Task: estimate the r2SCAN50 result for rhombohedral ordered In$_{0.6}$Al$_{0.4}$As (R3m, no. 160) (+4.5% uniaxial strain parallel to [0001]).
Answer: volume 26.0 Å³/atom

Task: estimate the DFT-HSE06 result for KNa3Cu2As2 (Pm).
Answer: highest zone-centre vibration of the computed cell 282.9 cm⁻¹ and energy of mixing from Na2CuAs and K2CuAs in the Cmcm structure 24.05 meV/atom

Q: What does DFT-r2SCAN give for monoclinic ordered Si$_{0.5}$Ge$_{0.375}$Sn$_{0.125}$ (Cm, no. 8) (biaxial ε$_{∥}$ = -1%, (001) plane)?
A: The theoretical band gap is 0.00 eV.

Task: estimate the SevenNet-l3i5 (machine-learned potential) result for Hf3WO8 (Immm).
Answer: volume 12.7 Å³/atom

Task: estimate the PET-OMat-S (machine-learned potential) result for In2Ga2As3P (R3m).
Answer: formation energy -0.15 eV/atom

Q: What does DFT-r2SCAN give for cubic Cr$_{3}$Al intermetallic (Fm$\bar{3}$m, no. 225) (remark: doubtful)?
A: The volume is 13.5 Å³/atom.

Task: estimate the optB88-vdW result for Y2ZnSi2 (Immm).
Answer: volume 20.4 Å³/atom

Task: estimate the DFT-HSE06 result for Mg2GeO4 (Fd-3m) (-3% uniaxial strain along [001]).
Answer: density 4.440 g/cm³, mean distance to the nearest neighbour 1.845 Å, shortest distance from Ge to its first shell of neighbours 1.775 Å, longest distance from Ge to its first shell of neighbours 1.775 Å and mean transverse strain 0.918 %
Experiment gives unstrained Mg2GeO4 (spinel, Fd-3m) a density of 4.389 g/cm³ (single crystal, 298 K).

Task: estimate the rev-vdW-DF2 result for monoclinic ordered Sr$_{0.5}$Ca$_{0.5}$I$_{2}$ (P2/m, no. 10) (biaxial ε$_{∥}$ = -2%, (100) plane).
Answer: volume 41.9 Å³/atom

Q: What does rVV10 give for monoclinic ordered In$_{0.5}$Ga$_{0.5}$BiS (Cm, no. 8) (shear strain of +2.25% between the [001] and [010] directions) (remark: doubtful: the gap is so narrow that the bands may be crossed or inverted)?
A: The theoretical band gap is 0.12 eV.

Q: What does MACE-MPA-0 (machine-learned potential) give for orthorhombic TaPt intermetallic (Pmma, no. 51) (uniaxially strained by +2% along [001], zero transverse strain)?
A: The lowest optical phonon at the zone centre (negative if imaginary) is 29.91 cm⁻¹.

Q: What does PET-OMAD-S (machine-learned potential) give for AuCu3-type LaPb$_{3}$?
A: The bulk modulus is 45 GPa.